Within HISS, MgHfZrIn (Pmmm) (2 + 2 superlattice) is found to have a calculated Eg of 0.00 eV.
orthorhombic CoGeTi (Pnma) was studied in HSE06, where its calculated Eg equals 0.00 eV.
Within HSE06, monoclinic CHfMgNb (P2/m) ((1,1) superlattice) is found to have a calculated Eg of 0.00 eV.
Within SCAN, hexagonal CInOY (P63mc) is found to have a calculated Eg of 1.43 eV.
Within HSE06, orthorhombic Al3Nb2Pt3 (Pmmm) ((1,1) superlattice) is found to have a calculated Eg of 0.00 eV.
tetragonal BiBrO (P4/nmm) was studied in r2SCAN+D3(BJ), where its calculated Eg equals 2.55 eV. When it is measured, the optical gap is 2.64 eV (tetragonal matlockite).
Within HSE12, TaMoIrRh (Pmmm) is found to have a calculated Eg of 0.00 eV.
Within M06-SX, orthorhombic AsCdPPb (I212121) ((1,1) superlattice) is found to have a calculated Eg of 0.00 eV.
trigonal MnSSe (P3m1) ((1,1) superlattice) was studied in HSEsol, where its calculated Eg equals 0.00 eV.
Within TASK, orthorhombic Mg2SSe (Pca21) ((2,2) superlattice) is found to have a calculated Eg of 5.43 eV.
Within HSEsol, monoclinic Ag2Cd2GaIn (Pm) is found to have a calculated Eg of 0.00 eV.
Within HSE06, NbW2Al (P4/mmm) is found to have a calculated Eg of 0.00 eV.
Within HISS, Ba2Pt2InSnGe4 (P4mm) (2 + 2 superlattice) is found to have a calculated Eg of 0.00 eV.
wurtzite CSi was studied in M06, where its calculated Eg equals 4.14 eV. Experiment gives CSi (P63mc) a band gap of 3.2 eV (2H).
Within r2SCAN+SOC, HfTiInGa (P4mm) is found to have a calculated Eg of 0.00 eV.
Within HSE06+D3(BJ), monoclinic AsGeSe (C2/m) is found to have a calculated Eg of 1.13 eV.